{"formula": "BaPdCuSi", "sg": "R3m, rhombohedral", "xc": "r2SCAN", "dNN(Cu–Si) [Å]": 2.49, "dNN(Pd–Si) [Å]": 2.49, "dNN(Ba–Cu) [Å]": 3.18}